According to r2SCAN, LaMnAs2 (space group I4/mmm) has a highest spin moment in any atom-centred sphere of 3.82 μB.